Calculated properties

Compound; Case; Theory; Remark; TS energy shift, covered minus clean surface, gas-referenced [eV]
decomposition of N(CH₃)₂* to CH₃NCH₂* + H* over silicon-terminated Mo₃Si(110) with preadsorbed nitrogen (14.8 atoms/nm²); 1.35 nm² surface supercell; rev-vdW-DF2; "this method missed its lab check on clean surfaces' barriers; the layer has a lower arrangement that the search missed; the surface itself rearranges; counts from the reactant's rearranged layer; may include a further rebuilding of the surface"; -0.97
SiH₃SiH₂SiH₂–H bond-breaking step Si₃H₈* → SiH₃SiH₂SiH₂* + H* on Si-terminated t-MoSi₂(112) with 1.8 C₆H₆ nm⁻² preadsorbed; 1.65 nm² surface supercell; rev-vdW-DF2; "this method missed its lab check on clean surfaces' barriers; the clean surface's cell may differ in width"; 0.30
(CH₃)₃CNH₂(ads) → CH₃C(CH₂)(CH₃)NH₂(ads) + H(ads) on Ru(0001) at a C₂H₅ precoverage of 4.9 nm⁻²; 1.02 nm² surface supercell; optB88-vdW//rev-vdW-DF2; "the same calculation in rev-vdW-DF2 missed its lab check on clean surfaces' barriers; the layer has a lower arrangement that the search missed; the layer rearranges into a higher form than its reference, and a lower one may exist; the search may have missed a lower arrangement of the layer"; 0.91
the reaction Rh(EtCp)(chd)* → Rh(cyclo[CH2CHCHCHCHCH])(EtCp)* + H* on Rh(211) precovered with 7.3 CO per nm²; 1.78 nm² cell, chd: 1,3-cyclohexadiene; optB88-vdW//rev-vdW-DF2; "the same calculation in rev-vdW-DF2 missed its lab check on clean surfaces' barriers; the barrier may be far too high, as the path may not begin at the reactant's lowest pose; the barrier may be too low, as DFT didn't follow the whole path; it binds differently on the clean surface"; 1.98
reaction Al(CH3)3* → Al(CH3)2* + CH3* on Al/Ni-terminated NiAl(110) precovered with 2.4 dmap per nm²; 1.64 nm² cell, dmap: 1-dimethylamino-2-propoxide; RPBE//rev-vdW-DF2; "the layer has a lower arrangement that the search missed; the saddle has no imaginary mode on a rigid slab; it binds differently on the clean surface; the clean surface's cell may differ in width"; 1.04
reaction MoH2Cp2* → MoHCp2* + H* on Mo(110) precovered with 1.7 (Cp) per nm²; 1.75 nm² surface supercell; optB88-vdW//rev-vdW-DF2; the same calculation in rev-vdW-DF2 missed its lab check on clean surfaces' barriers; 0.50
Cl loss from adsorbed SiH₃Cl to give SiH₃* and Cl* on the Co/Si termination of CoSi(100) after preadsorption of 3.4 CO/nm²; 1.17 nm² surface supercell; r²SCAN+rVV10//rev-vdW-DF2; "the same calculation in rev-vdW-DF2 missed its lab check on clean surfaces' barriers; the barrier may be too high, as the path starts above the reactants' lowest state; the slab's lower magnetic state isn't used; the clean surface's value is doubtful"; -0.08
Si₃H₈* + Cl* → SiH₃SiH₂SiH₂* + HCl* on Si-terminated NbSi₂(101̄2) with a Cl precoverage of 9.1 per nm²; 1.53 nm² surface supercell; optB88-vdW//rev-vdW-DF2; "the same calculation in rev-vdW-DF2 missed its lab check on clean surfaces' barriers; the layer has a lower arrangement that the search missed; the barrier may be too high, as the path starts above the reactants' lowest state; the surface itself rearranges; the search may have missed a lower arrangement of the layer; may include a further rebuilding of the surface; it binds differently on the clean surface"; 1.56
the reaction Ni(CH2CHCH2)(Cp)* → Ni(cyclo[CCHCHCHCH])(CH2CHCH2)* + H* on Ni-terminated δ-Ni2Si(100) (axes b < a < c) precovered with 7.6 H per nm²; 1.05 nm² cell; rev-vdW-DF2; "this method missed its lab check on clean surfaces' barriers; the layer rearranges into a higher form than its reference, and a lower one may exist; DFT didn't follow the whole path; it binds differently on the clean surface"; 1.22
the reaction Al(CH3)3* → Al(CH3)2* + CH3* on Al-terminated RuAl(100) precovered with 13.0 F per nm²; 1.07 nm² cell; r²SCAN+rVV10//rev-vdW-DF2; "the same calculation in rev-vdW-DF2 missed its lab check on clean surfaces' barriers; the surface itself rearranges; the layer rearranges into a higher form than its reference, and a lower one may exist; an earlier saddle may be higher; it binds differently on the clean surface"; -0.56
SiH₃Cl* dissociation into SiH₂Cl* and H* on the Si-terminated (112) surface of tetragonal WSi₂ with 18.5 preadsorbed W atoms per nm²; 1.24 nm² surface supercell; r²SCAN+rVV10//rev-vdW-DF2; "the same calculation in rev-vdW-DF2 missed its lab check on clean surfaces' barriers; the surface itself rearranges; the layer rearranges into a higher form than its reference, and a lower one may exist; the layer is metastable; only an estimate, as no saddle converged; a reactant or product has no intact minimum; the clean surface's value is doubtful; it binds differently on the clean surface"; -2.86
RhCl₃* → RhCl₂* + Cl* on H-precovered Al/Rh-terminated RhAl(110) (11.9 H/nm²); 1.01 nm² surface supercell; optB88-vdW//rev-vdW-DF2; the same calculation in rev-vdW-DF2 missed its lab check on clean surfaces' barriers; 0.42
decomposition of adsorbed SiH₃CH₃ to adsorbed SiH₂CH₃ and adsorbed H on silicon-terminated C54 TiSi₂(111) with 10.3 preadsorbed chlorine atoms per square nanometer; 1.36 nm² surface supercell; optB88-vdW//rev-vdW-DF2; "the same calculation in rev-vdW-DF2 missed its lab check on clean surfaces' barriers; the layer has a lower arrangement that the search missed; the barrier may be too high, as the path starts above the reactants' lowest state; the surface itself rearranges; counts from the reactant's rearranged layer; the top may be too high, as its layer is in a higher form than the reactant's; may include a further rebuilding of the surface; it binds differently on the clean surface; the clean surface's value is doubtful"; 1.65
the reaction CH3CH2OH* → CH2CH2OH* + H* on Ir(111) precovered with 1.9 (MeCp) per nm²; 1.61 nm² cell; optB88-vdW//rev-vdW-DF2; "the same calculation in rev-vdW-DF2 missed its lab check on clean surfaces' barriers; it binds differently on the clean surface; the clean surface's cell may differ in width"; 0.32
the reaction SiH3CH3* → SiH2CH3* + H* on Si-terminated IrSi(011) (axes b < a < c) precovered with 2.5 CH2CHCH2 per nm²; 1.57 nm² cell; optB88-vdW//rev-vdW-DF2; "the same calculation in rev-vdW-DF2 missed its lab check on clean surfaces' barriers; the clean surface's value is doubtful"; 0.30
the reaction Ni(CH2CHCH2)2* → Ni(CH2CHCH2)* + CH2CHCH2* on Si-terminated NiSi2(111) precovered with 5.2 CH2CHCH2 per nm²; 1.15 nm² cell; RPBE//rev-vdW-DF2; "the layer has a lower arrangement that the search missed; the layer rearranges into a higher form than its reference, and a lower one may exist; the search may have missed a lower arrangement of the layer; it binds differently on the clean surface"; 3.70